DFT results

PBE run on VAlCu₄O₈ (space group P2/m) finished: average distance from the Cu site to its first coordination shell = 2.106 Å
PBE run on Al₂ScLaO₆ (space group R32) finished: theoretical density = 5.267 g/cc, ⟨dNN⟩ = 1.977 Å, lattice constant a = 5.296 Å, lattice parameter c = 13.00 Å, average nearest-neighbor distance at the 3-coordinate Sc site = 2.105 Å
PBEsol run on Cs2SBr3I3 (space group R3m) finished: E_form = -0.9 eV per atom
PBEsol run on GeSi7 (space group R3m), +1.5% uniaxial strain along [0001] finished: avg. transverse strain εT = -0.260 %
LAK run on SrPbRu2O6 (space group P4/mmm) (remark: doubtful) finished: DOS near EF (about ±0.2 eV) = 0.256 states/eV per atom
PBE+D3(BJ) run on CuCoS2 (space group P-6m2) finished: E_form = -0.2 eV per atom
PET-OMat-S (machine-learned potential) run on NbTiZrN₃ (space group P3m1) (remark: without LO-TO splitting) finished: ω_max(Γ) = 529 cm-1
SevenNet-0 (machine-learned potential) run on Ga₂In₄YLu (space group Pmm2), +3% (001) biaxial strain finished: energy relative to the unstrained structure = 3.955 meV/atom, average in-plane stress (tensile positive) = 0.964 GPa
PBE run on SnBaF₄ (space group P2₁) finished: calculated energy gap = 4.0 eV
r2SCAN+rVV10 run on Nb₂PbLi₂O₇ (space group I4/mmm) finished: direction-averaged hole mass mh (harmonic mean) = 0.979 mₑ
PBEsol run on In4Te2SeS (space group Fmm2), at 1 GPa finished: lattice constant a = 6.918 Å, cell parameter along the b axis = 11.22 Å, lattice parameter c = 11.11 Å, theoretical density = 6.358 g/cc, ⟨dNN⟩ = 2.807 Å, smallest first-neighbour distance of indium = 2.505 Å
PBE run on Mo₃ZnLa₂O₁₀ (space group I4̄m2) finished: theoretical density = 6.264 g/cc, ⟨dNN⟩ = 2.043 Å, lattice constant a = 3.974 Å, lattice parameter c = 26.55 Å, average distance from the Mo site to its first coordination shell = 1.984 Å
PBE run on ordered Cs₀.₅Li₀.₅NbO₃ (space group R3m) finished: mean atomic volume = 14 Å³/atom
PBE run on AgCuIn (space group I4mm), +1% uniaxial strain along [001], other dimensions held finished: calculated energy gap = 0.0 eV
PBEsol run on Mo₃Nb (space group Cmmm) finished: DOS near EF (about ±0.2 eV) = 0.501 states/eV per atom, average Fermi velocity = 7.172 10⁵ m/s, modulus of rigidity (Hill average) = 109.9 GPa, isotropic Young's modulus in the Voigt–Reuss–Hill (VRH) scheme = 288.4 GPa, Poisson's ratio from the Hill-averaged bulk and shear moduli = 0.312, vL (polycrystal) = 6.343 km/s
RPBE run on CrBr₃, two-dimensional crystal finished: magnetic moment per atom = 0.8 Bohr magnetons per atom
GW (G₀W₀@PBE) run on ordered Zr₀.₂₅Ti₀.₇₅O₂ (space group C2/m) finished: calculated minimum vertical band gap = 3.373 eV
PBE run on ordered Mg₀.₅Zn₀.₅O (space group R3m), -2% (101̄0) biaxial strain finished: mean atomic volume = 12 Å³/atom
PBE run on SnPbSeTe (space group P4/mmm), +1.5% uniaxial strain along [001] finished: mean atomic volume = 32 Å³/atom
PBE run on ordered NiP₀.₅As₀.₅ (space group C2/m), +2.4% (100) biaxial strain finished: DOS near EF (about ±0.2 eV) = 0.486 states/eV per atom
PBE run on AlNi₂W (space group Fm3̄m) finished: E_form = -0.2 eV per atom
PBE run on rutile PbO₂, uniaxial [001] strain of -2% finished: avg. transverse strain εT = 0.926 %
PBEsol run on W₂Ta (space group Fmmm), +2.4% strain along [001], no Poisson relaxation finished: DOS near EF (about ±0.2 eV) = 0.453 states/eV per atom, average Fermi velocity = 7.608 10⁵ m/s, energy relative to the unstrained structure = 12.12 meV/atom, uniaxial stress σ (positive in tension) = 9.783 GPa
GFN1-xTB (tight binding) run on GeSi15 (space group Amm2) finished: mean atomic volume = 22 Å³/atom
rigid-ion Morse (force field) run on ZnO (space group P6₃/mmc) (remark: doubtful: it includes the strain energy of another functional's geometry) finished: relative energy vs. the wurtzite polymorph = 338.7 meV/atom
r2SCAN run on Ag₃SBr (space group R3), at the lattice parameters of Ag₃SI (remark: without LO-TO splitting) finished: ω_max(Γ) = 248 cm-1
PBEsol run on ordered InGa₀.₅Al₀.₅O₃ (space group R3), -4.5% (0001) biaxial strain, out-of-plane dimension fixed finished: electron band mass = 0.28 mₑ
r2SCAN run on HgAg₂SiTe₄ (space group I4̄2m) finished: c33 = 55.67 GPa, c44 = 19.98 GPa, Poisson's ratio from the Hill-averaged bulk and shear moduli = 0.353, vL (polycrystal) = 3.184 km/s, transverse elastic wave velocity in the polycrystal = 1.516 km/s, θD from elastic constants = 160.5 K
rVV10 run on HfSnS2Se2 (space group P3m1), -2.25% uniaxial strain along [11-20], other dimensions held (remark: without LO-TO splitting) finished: ω_max(Γ) = 314 cm-1
rev-vdW-DF2 run on WMo3Te8 (space group Pmm2), -1.6% biaxial strain in the (010) plane finished: lattice constant a = 3.478 Å, cell parameter along the b axis = 14.19 Å, lattice parameter c = 6.026 Å, theoretical density = 8.333 g/cc, ⟨dNN⟩ = 2.722 Å, smallest first-neighbour distance of tellurium = 2.721 Å
r2SCAN+rVV10 run on Si2GeP4 (space group P21/m) (remark: doubtful: it includes the strain energy of another functional's geometry) finished: E_form = 0.1 eV per atom
revPBE run on CaPb2 (space group P63/mmc) finished: mean atomic volume = 34 Å³/atom